Calculated properties

[PBEsol ΔSCF on r²SCAN+rVV10 geometries] dried amorphous SiO2, with strained, exposed Si and 1.4 free OH per nm², C atom (in C9H24N3Zr; bonded to 3 H and N; C-N 1.44 Å; one of 2 alike) of reacted Zr(NEtMe)4 (split into C9H24N3Zr (on O and Si) and C3H8N (on Si)), coverage 0.69 per nm² (remark: not checked against measurements; one small patch, and a learned potential made the glass; the surface is metastable, as it has a lower form; other products may be lower): shift in carbon 1s binding energy from that of carbon bonded to 3 H and N in gaseous tetrakis(ethylmethylamino)zirconium = 0.16 eV